First-principles data

Calculations on Y4BNS2 [P2/m, monoclinic] with rVV10 (remark: doubtful: it includes the strain energy of another functional's geometry) yield a formation energy from the elements of -1.60 eV/atom.
Calculations on AgRb2GaF6 [P-3m1, trigonal] with DFT-r2SCAN yield a CBM effective mass of 0.63 m_e.
With DFT-r2SCAN, we obtain for LiInSSe [I2_12_12_1, orthorhombic] (+3% [100] uniaxial strain, lateral dimensions fixed) (remark: without LO-TO splitting) a highest phonon wavenumber at q = 0 (without LO–TO splitting) of 331 cm-1.
With HSE06+D3(BJ), we obtain for BSe [R-3m] (at 1.5 GPa) a calculated energy band gap of 2.28 eV.